{"formula": "Mg15Hf16OsN32 (001) surface", "sg": "No. 115", "xc": "r²SCAN", "surface energy [J/m2]": 1.40}